Computed values

* tetragonal Al2RuNb in I-4m2, #119: DFT-PBEsol lattice parameter a 3.943 angstrom, cell length c 7.692 angstrom, ρ_calc 6.884 g/cm3, average distance from each atom to its closest neighbor 2.754 angstrom